Ni(iPr-dad)2 adsorbed on Al/Ni-terminated NiAl(110) precovered with 7.3 CH3 per nm², 1.64 nm² cell, iPr-dad: 1,4-diisopropyl-1,4-diazabutadiene; rev-vdW-DF2; maximum C–C bond distance in the adsorbate: 1.53 angstrom; longest Ni-N bond length in the adsorbate: 1.89 angstrom; longest C-N bond length in the adsorbate: 1.47 angstrom
Zr(CH3CH(CH2)CH3)Cl3 adsorbed on Al-terminated D023-ZrAl3(110); rev-vdW-DF2; maximum C–C bond distance in the adsorbate: 1.55 angstrom; longest Zr-Cl bond length in the adsorbate: 2.57 angstrom
Ni(CH2CHCH)* on SiCl-precovered Ni-terminated δ-Ni2Si(100) (cell axes ordered b < a < c, 8.6 SiCl per nm²), cell cross-section 1.05 nm^2; rev-vdW-DF2 (remark: the layer rearranges into a higher form than its reference, and a lower one may exist; the layer has a lower arrangement that the search missed); maximum C–C bond distance in the adsorbate: 1.43 angstrom